DFT results

Q: What does r2SCAN+D3(BJ) give for C2As2F12N2Te4 (P21/c, monoclinic) (pressurized to 2 GPa) (remark: doubtful)?
A: The directional harmonic mean hole mass ⟨1/mh*⟩⁻¹ is 2.703 m_0.

Task: estimate the PBEsol result for VFeCoGa (P4222, tetragonal) (remark: doubtful).
Answer: ΔE vs. F-43m order -16.65 meV atom⁻¹